DFT results

Calculations on RbLi2YCl6 (space group R-3) with PBEsol yield a minimum optical phonon frequency ω_min at the Γ point (imaginary modes negative) of 47.64 1/cm, an average ε∞ of 2.575, a polarization-averaged long-wavelength refractive index of 1.605 and a refractive index difference ne − no of -0.103.
Calculations on paramontroseite VO2 (+3.6% [001]/[100] shear strain) with r2SCAN yield a magnetic moment of 0.3 μB per atom.
With r2SCAN, we obtain for GaAl3BAs5 (space group R3m) (-0.75% biaxial strain in the (0001) plane) a minimum optical phonon frequency ω_min at the Γ point (imaginary modes negative) of 51.80 1/cm.
With r2SCANh+SOC, we obtain for NaBaSrO6I (space group F-43m) (remark: doubtful: the cell and its end members may not have kept one structure) a ΔE_mix vs. Fm-3m NaBa2O6I and Fm-3m NaSr2O6I of 7.582 meV per atom.
With r2SCAN, we obtain for Gd3AlC (space group Pm-3m) a minimum optical phonon frequency ω_min at the Γ point (imaginary modes negative) of 65.29 1/cm.
Calculations on In3Ga2Al2As7 (space group I-4m2) with vdW-DF3-opt1 yield an E_f of -0.3 eV per atom.
Calculations on SrPtAs (space group P63/mmc) with PET-OMat-S (machine-learned potential) yield an E_f of -1.0 eV per atom.
With GW (G0W0@HSE06), we obtain for SnZnO2 (space group P63mc) a calculated lowest direct band-gap energy E_dir of 1.984 eV.